Calculations on the Sb primary knock-on atom (PKA) in aluminum antimonide AlSb in F-43m (144-atom simulation box at 0 K, 4 bonded Al neighbours, impulse along [-0.08 -1 -0.75] at 33° to the direction towards one of them, Sb atom 4.3 Å forward along the recoil axis and 0.7 Å off it) with r2SCAN molecular dynamics yield a greatest distance of the primary recoil atom from its original site for an initial kinetic energy of 20.6 eV of 3.22 angstrom, a greatest distance of the primary recoil atom from its original site for an initial kinetic energy of 22.6 eV of 3.33 angstrom and a greatest distance of the primary recoil atom from its original site for an initial kinetic energy of 24.8 eV of 4.75 angstrom.
Calculations on the O primary knock-on atom (PKA) in SiO₂ (α-quartz type, 2-fold Si coordination, 180 atoms per supercell, 0 K, knock-on about 3° off [10-10], at 28° to the vector to a bonded atom, aimed 0.8 Å wide of the Si atom 1.4 Å downrange) with r2SCAN molecular dynamics yield a greatest distance of the primary recoil atom from its original site for an initial kinetic energy of 11.9 eV of 1.34 angstrom, a greatest distance of the primary recoil atom from its original site for an initial kinetic energy of 14.3 eV of 1.49 angstrom, a greatest distance of the primary recoil atom from its original site for an initial kinetic energy of 17.2 eV of 1.93 angstrom, a greatest distance of the primary recoil atom from its original site for an initial kinetic energy of 20.6 eV of 2.45 angstrom, a greatest distance of the primary recoil atom from its original site for an initial kinetic energy of 24.8 eV of 2.61 angstrom and a greatest distance of the primary recoil atom from its original site for an initial kinetic energy of 29.7 eV of 2.54 angstrom.
Calculations on the Ga primary knock-on atom (PKA) in gallium nitride GaN in P6₃mc (wurtzite (B4), 4-fold coordinated by N, 192-atom box at 0 K, initial momentum tilted about 3° from [000-1] and 69° from the bond vector toward a neighbor, with the N atom 3.2 Å ahead lying 0.2 Å off the recoil axis) with r2SCAN molecular dynamics yield a greatest distance of the primary recoil atom from its original site for an initial kinetic energy of 11.9 eV of 1.73 angstrom, a greatest distance of the primary recoil atom from its original site for an initial kinetic energy of 14.3 eV of 1.85 angstrom, a greatest distance of the primary recoil atom from its original site for an initial kinetic energy of 17.2 eV of 1.98 angstrom, a greatest distance of the primary recoil atom from its original site for an initial kinetic energy of 20.6 eV of 2.11 angstrom, a greatest distance of the primary recoil atom from its original site for an initial kinetic energy of 24.8 eV of 2.24 angstrom and a greatest distance of the primary recoil atom from its original site for an initial kinetic energy of 29.7 eV of 2.37 angstrom.
With r2SCAN molecular dynamics, we obtain for the W primary knock-on atom (PKA) in tungsten sulfide WS₂ (2H polytype, 6-fold S-coordinated, 150-atom supercell at 0 K, r2SCAN+rVV10 lattice constants, recoil ~3° off a bond axis, pointing towards that neighbour, 3° from the nearest bond direction, 130° from the c axis, impact parameter 0.1 Å to the S atom 2.4 Å ahead) a greatest distance of the primary recoil atom from its original site for an initial kinetic energy of 6.91 eV of 0.83 angstrom, a greatest distance of the primary recoil atom from its original site for an initial kinetic energy of 11.9 eV of 1.41 angstrom, a greatest distance of the primary recoil atom from its original site for an initial kinetic energy of 17.2 eV of 2.53 angstrom, a greatest distance of the primary recoil atom from its original site for an initial kinetic energy of 20.6 eV of 3.14 angstrom, a greatest distance of the primary recoil atom from its original site for an initial kinetic energy of 24.8 eV of 4.22 angstrom and a greatest distance of the primary recoil atom from its original site for an initial kinetic energy of 27.1 eV of 4.46 angstrom.
Calculations on the Si primary knock-on atom (PKA) in Si₂N₂O (sinoite structure, axes c < b < a, bonded to 3 N and 1 O, 200-atom cell at 0 K, recoil about 3° off the reverse of one of its bond directions (away from that neighbour), 68° from pointing at a bonded neighbour, 81° from c, passing 1.6 Å from the N atom 0.7 Å ahead) with r2SCAN molecular dynamics yield a greatest distance of the primary recoil atom from its original site for an initial kinetic energy of 24.8 eV of 3.91 angstrom, a greatest distance of the primary recoil atom from its original site for an initial kinetic energy of 29.7 eV of 4.43 angstrom, a greatest distance of the primary recoil atom from its original site for an initial kinetic energy of 35.7 eV of 4.87 angstrom, a greatest distance of the primary recoil atom from its original site for an initial kinetic energy of 39.1 eV of 5.16 angstrom and a greatest distance of the primary recoil atom from its original site for an initial kinetic energy of 42.8 eV of 6.16 angstrom.
Calculations on a recoiling Sb atom in GaSb in F-43m (bonded to 4 Ga, 144-atom cell at 0 K, kicked about 3° off [111], 68° from pointing at a bonded neighbour, on a line that passes 2.3 Å from the Ga atom 4.5 Å ahead) with r2SCAN molecular dynamics yield a greatest distance of the primary recoil atom from its original site for an initial kinetic energy of 6.91 eV of 2.47 angstrom, a greatest distance of the primary recoil atom from its original site for an initial kinetic energy of 8.29 eV of 2.75 angstrom, a greatest distance of the primary recoil atom from its original site for an initial kinetic energy of 9.95 eV of 3.14 angstrom, a greatest distance of the primary recoil atom from its original site for an initial kinetic energy of 10.9 eV of 3.57 angstrom, a greatest distance of the primary recoil atom from its original site for an initial kinetic energy of 11.9 eV of 5.79 angstrom and a greatest distance of the primary recoil atom from its original site for an initial kinetic energy of 13.1 eV of 5.83 angstrom.